{"formula": "monoclinic CoRh", "sg": "Pm, monoclinic", "xc": "PBEsol", "d_min(Rh–any atom) [Å]": 2.508}